When orthorhombic Na$_{2}$GeO$_{3}$ (space group Cmc2$_{1}$, no. 36) (+2.25% (001) biaxial strain, out-of-plane dimension fixed) is calculated with HSE06@PBE, the calculated minimum direct energy gap is 4.920 eV. We ran rSCAN on hexagonal WS$_{2}$ (space group P6$_{3}$/mmc, no. 194) (+1% (0001) biaxial strain) and found that its calculated minimum direct energy gap is 1.778 eV. Experimentally, unstrained WS2 (P63/mmc) has a smallest direct gap of 2.0 eV (300 K, A exciton transition energy, exciton binding not added). When delafossite CuInO2 (space group R-3m) is calculated with revPBE (remark: doubtful: the gap is so narrow that the bands may be crossed or inverted), the calculated minimum direct energy gap is 0.454 eV. When tetragonal GaAl$_{2}$Sb$_{3}$ (space group I-4m2, no. 119) (-1% axial strain in the [001] direction) is calculated with r²SCAN, the calculated minimum direct energy gap is 0.971 eV.